DFT results

Q: What does DFT-LDA give for a (112̄0) slab of MgSiAs₂ (magnesium silicon arsenide) (slab thickness of about 10 Å, surface indexed in the ordered cell)?
A: The calculated band gap is 0.4 eV.